According to r²SCAN, YRhTeO6 (P-31c) has a ⟨q_Bader⟩(Y) of 2.35 e, a ⟨q_Bader⟩(Rh) of 1.42 e, a ⟨q_Bader⟩(Te) of 3.38 e and a ⟨q_Bader⟩(O) of -1.19 e.